| Compound | Symmetry | Functional | Refractive index | n_max − n_min |
|---|---|---|---|---|
| Mg₂Ga₂(CN₂)₅ | P1̄, triclinic | r2SCANh, of the electrons alone, at long wavelengths | 1.856 | 0.404 |